{"compound": "trigonal HgCdSTe", "space_group": "P3m1", "system": "neutral Cd-site vacancy (V_Cd), biaxial ε∥ = +0.8%, (0001) plane in the ordered lattice's basis, cell size 36 atoms", "method": "DFT-PBEsol", "remark": "doubtful", "net spin magnetization integrated over the cell [Bohr magnetons]": 0.208, "largest atomic spin magnetic moment [Bohr magnetons]": 0.026}